DFT results

r²SCAN+rVV10 on r²SCAN geometries gives (0001) cleavage through a layer of substitutional Ir on Ru sites in hexagonal Ru (P6₃/mmc, #194) (3.95 Ir per nm² or 1 per 4 primitive cells of the plane, neutral cell, cut between atomic planes 2.13 Å apart) (remark: not checked against measurements) a change in rigid work of separation per Ir atom relative to the pure crystal of -0.26 eV, an ideal cleavage strength (rigid separation, estimated at the opening where the r2SCAN stress peaks) of 41.7 GPa and a relative change in peak traction compared with the pure crystal, estimated at the r2SCAN peak opening of -0.8 %.